Computed values

harmonic transition-state theory on RPBE//rev-vdW-DF2 gives the reaction CH2NH* → CHNH* + H* on Si-terminated CoSi2(111) a log10 of the forward rate constant in s⁻¹ at 200 °C of 4.5, a log10 of the forward rate constant in s⁻¹ at 300 °C of 6.1, a log10 of the forward rate constant in s⁻¹ at 400 °C of 7.2, a log10 of the reverse rate coefficient in s⁻¹ per surface site at 300 °C, for unit coverages of the reacting species of 6.5 and a reactive sticking coefficient at 300 °C (log10) of -4.7.

HSE06 on r²SCAN+rVV10 geometries gives layered hexagonal (held flat) AlN with Si on 18.8% of the cation sites and compensating vacancies on 6.25% of the cation sites (stress-free, one quasi-random Al36Si9N48 cell) (remark: this method missed its lab check) a calculated bandgap (counting any defect levels) of 4.27 eV.

LDA predicts that ZrO₂ in the tetragonal P42/nmc structure with La replacing 12.5% of the cations, charge-balanced by vacancies on 3.12% of the O sites (clamped to the polar phase's (111) plane at 0% biaxial strain, in its own lowest orientation, one quasi-random Zr28La4O62 cell) (remark: not checked against measurements) has an ε∞ (mean) of 5.46.

PBEsol gives H interstitial at the (103)[010] symmetric tilt GB in C11b MoSi₂ (one solute atom per 0.99 nm²) (remark: not checked against measurements) a Rice-Wang change in work of separation per solute atom, solute at its most stable site on either fracture surface (negative if embrittling) of -1.32 eV.

PBEsol ΔSCF on r²SCAN+rVV10 geometries gives a Cl atom (bonded to 3 Mo of the surface; one of 4 alike) of reacted Si2Cl6 (split into 2 × ClSi (on Mo) and 4 × Cl (on Mo)) on Mo(110) (clean surface) (coverage 0.89 per nm²) (remark: its lab check passed, but had no case like this; other products may be lower) a Cl 2p3/2 binding energy (referenced to the Fermi level, calibrated to one measured line) of 199.34 eV.

binary-encounter-Bethe (BEB) theory on Hartree-Fock orbitals with an ωB97M-V threshold gives gaseous SiBr(NMe2)3 (name: bromotris(dimethylamino)silane) (remark: not checked against measurements) a Maxwellian-averaged ionization rate coefficient at an electron temperature of 2 eV of 9.9e-16 m³/s, a Maxwellian-averaged ionization rate coefficient at an electron temperature of 3 eV of 6.8e-15 m³/s, a Maxwellian-averaged ionization rate coefficient at an electron temperature of 5 eV of 4.1e-14 m³/s and a Maxwellian-averaged ionization rate coefficient at an electron temperature of 10 eV of 2.1e-13 m³/s.

ωB97M-V//PBE0-D3(BJ) gives gaseous IrHF4 (remark: spin-orbit coupling is treated only roughly; a ground state's spin is unsure) a spin multiplicity of the ground state of 3.

r²SCAN+rVV10 gives a 6-atom Co cluster on the bare TaC(100) surface (lowest form found, unreacted with the surface) (remark: this method missed its lab check; a larger cell may hold a lower, longer shape; the reference is hcp Co, though this method puts fcc lower) an energy per atom above the bulk-metal reference of 0.92 eV.

ωB97M-V//ωB97X-D3(BJ) gives the electron-induced dipolar dissociation of gaseous VO(NH₂)₃ into O⁻ and V(NH₂)₃⁺ (remark: not checked against measurements; unsure, as CCSD(T) disagrees) a thermochemical threshold at 0 K of 11.47 eV.

scalar-relativistic r²SCAN gives an isolated pair of neutral Li and Rh atoms (lowest electronic state found, head-on collision, by centre-of-mass energy) (remark: not checked against measurements) a r_min at 1000 eV of 0.3211 Å and a r_min at 3000 eV of 0.1881 Å.

PBE0-D3(BJ) on r²SCAN+rVV10 geometries gives the reaction Si-O + HF → Si-F + H-O of one molecule with one Si-O bond in organosilicate glass (SiCOH) with CH3/Si = 1 (Si₂₂C₂₂O₃₃H₆₆ model) (at one 1.63 Å bond picked for a low transition state, with the attacked Si bonded to 3 O and 1 C, and the leaving O to 2 Si at an angle of 132° to the bond) (remark: the same calculation in r2SCAN+rVV10 missed its lab check on reaction energies; the glass is a bond-switching model) a ΔrE relative to the infinitely separated molecule and glass, negative if exoergic of -0.20 eV.

r²SCAN predicts that an In atom (neighbours O at 2.07, 2.13, 2.13, 2.17 and 2.17 Å; nearest metal Ga at 2.98 Å; 4.66 Å from the defect) at an O vacancy holding one H (charge 0; as H on metal; the missing O was bonded to 2 Ga and 1 Zn; nearest metals Zn at 1.7 Å, Ga at 1.7 Å, Ga at 2.7 Å, Ga at 3.6 Å and In at 3.8 Å) in a-InGaZnO₄ (low density, 4.75 g/cc) (remark: not checked against measurements; a learned potential made the glass; it may ionize in a larger cell; this method's Ga and In couplings were 30 to 70% too small in two measured radicals; the isotropic part lacks core polarization; this form is never the stable one in HSE06) has a ¹¹⁵In isotropic hyperfine coupling constant of 135 MHz, a principal hyperfine parameter Aii of ¹¹⁵In (smallest in magnitude) of 133 MHz, an intermediate-magnitude principal value of the ¹¹⁵In hyperfine tensor of 135 MHz and a principal hyperfine parameter Aii of ¹¹⁵In (largest in magnitude) of 136 MHz.